First-principles data

Q: What does sX-LDA give for Sr2Mn2OTe2F2 (space group I4/mmm)?
A: The magnetic moment is 0.00 Bohr magnetons per atom.

Task: estimate the DFT (LDA) result for SrCo3Ga2 (space group P6/mmm) (remark: doubtful).
Answer: magnetic moment 0.22 Bohr magnetons per atom

Q: What does DFT-r2SCAN give for Sc2Co2MnFeGe4 (space group C222) (remark: not the ground state)?
A: The magnetic moment is 0.88 Bohr magnetons per atom.

Task: estimate the AM05 result for Cu2Sb-type MnAlGe (space group P4/nmm) (+2% uniaxial strain along [001]).
Answer: magnetic moment 0.73 Bohr magnetons per atom
Experiment gives unstrained MnAlGe (Cu2Sb type, P4/nmm) a saturation moment per atom of 0.567 μB.